Calculated properties

HSE06 run on 4H-SiC, Ta at an interstitial site, 4H polytype, charge +2, spin 1/2, about Cs symmetry, nucleus: Si with 4 C at 1.84 to 2.01 Å and 1 Ta at 2.51 Å, 2.51 Å from the atom with the most spin, mean of 2 alike finished: net spin on the atom (in its Voronoi cell) = 0.034 electrons, net s spin on the atom (in its PAW sphere) = -0.002 electrons, net p spin on the atom (in its PAW sphere) = -0.001 electrons, net d spin on the atom (in its PAW sphere) = 0.014 electrons
binary-encounter-Bethe (BEB) theory on G0W0 levels//ωB97X-D3(BJ) run on gaseous PtMe2, name: dimethylplatinum (remark: not checked against measurements) finished: electron-impact ionization rate coefficient (Maxwellian electrons, kT = 2 eV) = 8.3e-16 m³/s, electron-impact ionization rate coefficient (Maxwellian electrons, kT = 3 eV) = 5.3e-15 m³/s, electron-impact ionization rate coefficient (Maxwellian electrons, kT = 5 eV) = 2.8e-14 m³/s, electron-impact ionization rate coefficient (Maxwellian electrons, kT = 10 eV) = 1.2e-13 m³/s
PBEsol on HSE06 geometries run on wurtzite GaN (space group P63mc), Mg on Ga's site next to interstitial F, charge -1, spin 1/2, about Cs symmetry, nucleus: Ga with 4 N at 1.95 to 1.96 Å, 2.7 Å from the atom with the most spin finished: quadrupole coupling eQVzz/h of ⁶⁹Ga = 4.56 MHz, net spin on the atom (in its Voronoi cell) = 0.001 electrons
HSE06 run on cubic In2O3, N-on-O substitution adjacent to a Sn-on-In substitution, charge +1, spin 1/2, on the In site with 6 O at a mean 2.18 Å, about C1 symmetry, nucleus: O with 4 In at 2.16 to 2.23 Å, 2.81 Å from the atom with the most spin finished: principal ¹⁷O hyperfine value (smallest in size) = -4.11 MHz, principal ¹⁷O hyperfine value (middle in size) = -4.48 MHz, principal ¹⁷O hyperfine value (largest in size) = -28.4 MHz, core-polarization part of the isotropic ¹⁷O hyperfine coupling = 6.64 MHz
PBE0-D3(BJ)//ωB97X-D3(BJ) run on the gas-phase dissociative ionization e⁻ + SbCl2(OiPr) → SbCl(OiPr) + Cl⁺ + 2 e⁻ (remark: not checked against measurements) finished: thermochemical threshold energy at 0 K = 16.52 eV
HSE06-D3(BJ) on r²SCAN+rVV10 geometries run on bilayer of BiTeBr (Br-Bi-Te from the bottom) on BiTeBr (Te-Bi-Br from the bottom) in AbC CaB stacking, stacking written from the bottom layer up, anion sites capitalized (remark: not checked against measurements; sensitive to the layer spacing, which this method didn't relax) finished: energy relative to AbC AbC stacking = 112.74 meV per unit cell
r²SCAN with HSE06 band edges run on ordered Hf0.5Zr0.5O2 (space group No. 65), Rh-on-Hf substitution, using elemental reference phases for the atomic chemical potentials (remark: not checked against measurements) finished: formation energy with Fermi level in mid gap = 8.85 eV, most stable charge with Fermi level in mid gap = -1 e
r²SCAN+rVV10//rev-vdW-DF2 run on CH3CH(CH3)NCH2/NiAl(100) (Al-terminated) (remark: the same calculation in rev-vdW-DF2 missed its lab check) finished: adsorption energy (negative if bound) = -2.96 eV, formation energy (against CH4(g), NH3(g) and H2(g)) = 1.75 eV
PW6B95-D3(BJ)//ωB97X-D3(BJ) run on encounter complex in the gas-phase protolytic reaction of Al(CH3)Cl2 with HCl yielding AlCl3 and CH4, calculated as a singlet (remark: not checked against measurements) finished: enthalpy at 298 K relative to the separated reactants = -29.6 kJ/mol
spin-polarized r²SCAN+rVV10 on geometries relaxed without spin run on a shorted capacitor of monoclinic (P21/c) HfO2 (001) between O-ended IrO2(100) electrodes, 8 cation planes thick, clamped to the polar phase's lattice, twofold axis a along the polar phase's long axis, rutile IrO2 strained to fit the film, abrupt single-domain model (remark: not checked against measurements; the electrode is strained by up to 5.1%; an electrode reconstructed; the reference film became distorted at an interface) finished: energy relative to the same capacitor with a polar film = 1 meV per formula unit
r2SCAN run on sapphire (Al2O3), Mo-on-Al substitution, net spin moment: 1 μB for charge +2, 2 μB for charge +1 (remark: such values missed their lab check) finished: relaxation energy (charge +2, from the geometry of charge +1) = 1.07 eV, Huang Rhys factor (charge +2, from the geometry of charge +1) = 13, effective phonon energy (charge +2, along the +2/+1 configuration coordinate) = 70 meV, relaxation energy (charge +1, from the geometry of charge +2) = 1.14 eV, Huang Rhys factor (charge +1, from the geometry of charge +2) = 14, effective phonon energy (charge +1, along the +2/+1 configuration coordinate) = 69 meV
rev-vdW-DF2 run on H loss from cyclo[CCHCHCHCH]* to the surface, giving cyclo[CCCHCHCH]* + H*, on Rh(100) (remark: this method missed its lab check) finished: activation barrier from the adsorbed reactant = 0.60 eV
HSE06-D3(BJ)//r²SCAN+rVV10 with a ωB97M-V cluster correction run on adsorbate-free α-quartz SiO2(0001) slab capped by siloxane linkages, reaction NH3 → NH2* + H* (dissociative adsorption), in-plane supercell area of 1.44 nm² (remark: not checked against measurements) finished: adsorption energy before reaction (negative if bound) = -0.20 eV
HSE06 (relaxed in HSE06) run on oxygen vacancy in amorphous indium–gallium–zinc oxide (In:Ga:Zn atomic ratio 4:1:1), 174-atom model no. 6, EF = E_CBM, chemical potential from ½O2 (remark: a learned potential made the glass; not checked against measurements) finished: formation energy at the most stable site (charge +2) = 1.56 eV
ωB97M-V with measured sublimation enthalpies and rev-vdW-DF2's formation energy of the solid run on reaction TaH3Cp2(g) + 2 SiH3N(CH3)2(g) → TaSi2(s) + 2 CpH(g) + 2 CH3NCH2(g) + 9/2 H2(g) (remark: this method missed its lab check) finished: reaction enthalpy at 298 K = 2.19 eV
r²SCAN on HSE06 geometries run on monoclinic HfO2, Sn-on-Hf substitution adjacent to N at an interstitial site, charge +2, spin 1/2, about C1 symmetry, nucleus: N with 2 O at 1.34 to 1.37 Å and 4 Hf at 2.38 to 2.94 Å, part of the defect and with the most spin finished: quadrupole coupling eQVzz/h of ¹⁴N = 5.18 MHz, net spin on the atom (in its Voronoi cell) = 0.652 electrons